Simulation summary

Formula  Space group  System  Functional  Relaxed interlayer spacing (layers 1 and 2 from the top) [Å]  Relaxed interlayer spacing (layers 2 and 3 from the top) [Å]  Relaxed interlayer spacing (layers 3 and 4 from the top) [Å]
Ru2Al3  I4/mmm  free-standing 0.87 nm thick (110) film, 4 atomic layers  r²SCAN  2.165  2.170  2.165